DFT results

According to r²SCAN, C15 Fe2Ti has a calculated density of 6.66 g/cm³, a ΔE vs. competing phases of -64 meV/atom, an atomization energy per atom of 4.89 eV per atom and a DOS at the Fermi level of 0.70 per eV per atom. According to r2SCAN+rVV10, Na3As in No. 191 has a heat of formation of -0.5 eV per atom. In experiments on Na3As (P63/mmc), the formation enthalpy is -217.7 kJ/mol. According to r2SCAN+U, Hf2Y2O7 pyrochlore has a net spin moment of 0.0 Bohr magnetons per atom. According to r²SCAN, Mn2Co3Sb2 in R3m has a volume of 14 Å³/atom.